{"formula": "amorphous HfO2 with 6.7×10¹⁴ OH/cm²", "case": "reaction Hf(NMe2)4 → HfC8H24N4(H)* (in which the surface's O-H bond parts, with what it took from the surface in brackets; Hf(NMe2)4 = tetrakis(dimethylamido)hafnium) at a full inhibitor layer of 1-hexyne (bound by BuCCH + OH* → C6H9* + H2O; 5.0 per nm²), 10 Pa gas pressure, 1.19 nm² cell", "xc": "transition-state theory on ωB97M-V//r2SCAN+rVV10", "remark": "not checked against measurements; a higher saddle may lie on the way; an unconfirmed saddle; one patch of a glass that a learned potential made; the inhibitors move aside, over an unknown barrier; with estimated vibrations", "Arrhenius activation energy of the reaction from the adsorbed state (250 °C) [eV]": 2.45, "log10 of the rate constant of the reaction from the adsorbed state in s⁻¹ (250 °C)": -13.7, "log10 of the forward rate per site in s⁻¹, ignoring the reverse reaction (250 °C)": -23.7}